[r2SCAN] Ti3MoC4 in R-3m: V/N = 10.2 Å3/atom
[r2SCAN] Cu2ZnGeSe3Te in Cm: V/N = 23.1 Å3/atom